According to RPBE//rev-vdW-DF2, the reaction Ni(CH2CHCH2)(Cp)* → Ni(cyclo[CCHCHCHCH])(CH2CHCH2)* + H* on Al/Ni-terminated NiAl(110) precovered with 3.2 I per nm² (0.94 nm² cell) (remark: this method puts whole depositions too far uphill; the layer rearranges into a higher form than its reference, and a lower one may exist) has a reaction energy (each species adsorbed separately) of 0.81 eV.